Simulation summary

| formula | space group | system | method | remark | energy of substitution [eV] |
|---|---|---|---|---|---|
| RhCu8 intermetallic | I4/mmm | Pt_Cu (next to 10 Cu and 2 Rh), on 1 of 24 sublattice sites | TM | doubtful: it includes the strain energy of another functional's geometry | -0.26 |
| Li2MnBr5 | Cm | Sn substituting for Mn, 1 in 4 | HSE06 | doubtful: it includes the strain energy of another functional's geometry | 0.68 |
| zinc-blende InSb | F-43m | S substituting for Sb, 1 in 16 | r2SCAN | - | -0.26 |
| In3Al4As5Sb2 | Cm | Pb substituting for In (site 2 of 3), 1 in 9 | r2SCAN | - | 1.52 |
| FeLiSi2O6 | C2/c | Ge_Fe, on 1 of 4 sublattice sites | mBEEF | not the ground state; doubtful: it includes the strain energy of another functional's geometry | 0.14 |
| V4C2PS | P-6m2 | B substituting for C, 1 in 8 | HSE06 | - | -0.08 |
| SnSi4CGe4 | I-4m2 | B substituting for C, 1 in 5 | r2SCAN+SOC | - | -1.28 |
| TiAu4Zn3 intermetallic | P4/mmm | Ni_Au, on 1 of 16 sublattice sites | optB88-vdW | doubtful: it includes the strain energy of another functional's geometry | 0.14 |
| TiNb3C2Ge2 | P3m1 | vanadium-for-titanium substitution, on 1 of 4 sublattice sites | r2SCAN | - | 0.84 |
| Mg2Cd2ZnS5 | Cm | Ag substituting for Zn, 1 in 5 | TM | doubtful: it includes the strain energy of another functional's geometry | 2.47 |
| Ti2Ni intermetallic | Fd-3m | Mo_Ti (6-fold site), on 1 of 16 sublattice sites | SevenNet-l3i5 (machine-learned potential) | - | 0.36 |
| cobalt palladium copper selenide (Co3Pd2CuSe8) | R3m | Bi_Pd (4-fold site), on 1 of 4 sublattice sites | MACE-MPA-0 (machine-learned potential) | - | 0.88 |
| Cu9SbAs2S12 | I-42m | Ge substituting for As, 1 in 4 | LDA | doubtful: it includes the strain energy of another functional's geometry | -1.26 |
| GaSrSiH | P3m1 | Ge_Ga, on 1 of 9 sublattice sites | HSE06 | doubtful: it includes the strain energy of another functional's geometry | 1.25 |
| tetragonal barium molybdate | - | Ni_Mo, on 1 of 4 sublattice sites | HSE06 | - | 10.70 |
| lanthanum rhodium zinc phosphide (La2Rh3ZnP4) | P-4m2 | Li_Zn, on 1 of 4 sublattice sites | PET-MAD-S 1.6 (machine-learned potential) | - | -0.91 |